Simulation summary

zirconium tantalum carbide ZrTa6C7 (space group No. 166), at 8 GPa by PET-OMAD-S (machine-learned potential) → cell volume per atom 10.9 Å³ per atom
GaAl3N4 (space group Pm), -1% biaxial strain in the (010) plane by DFT-PBEsol → me* 0.28 m_0
indium gallium aluminum phosphide InGaAl3P5 (space group No. 44), biaxially strained by +1.2% in the (010) plane by DFT-PBEsol → hole effective mass (harmonic mean over directions) 0.304 m_0, energy difference ΔE with respect to the unstrained lattice 3.065 meV per atom, average in-plane stress (tensile positive) 1.947 GPa
thulium cobalt germanide TmCo4Ge2 (space group No. 136) by DFT-PBE → cell volume per atom 13.7 Å³ per atom